| Crystal | Functional | Distance between the newly bonded W and I atoms in the first product [Å] | First-product Mayer bond order for the newly created W–I bond | Hirshfeld charge q(W) in the first product [e] | Al-F bond length in the second product (bond formed by the reaction) [Å] | Mayer bond order between the newly bonded Al and F atoms in the second product | Al Hirshfeld charge (product 2) [e] |
|---|---|---|---|---|---|---|---|
| gas-phase ligand exchange between WOF$_{4}$ and AlI$_{3}$ to form WOF$_{3}$I and AlFI$_{2}$ | ωB97X-D3(BJ) | 2.61 | 1.15 | 0.86 | 1.64 | 1.14 | 0.50 |